Compound; Theory; Remark; Hole barrier from the lower sheet into the upper [eV]
CdCl2/PdS2 heterobilayer; r²SCAN+rVV10 with HSE06 band edges; this method failed a lab check: barrier for holes; 2.75
BiOCl on ZrS3; r²SCAN+rVV10 with HSE06 band edges; this method failed a lab check: barrier for holes; 1.56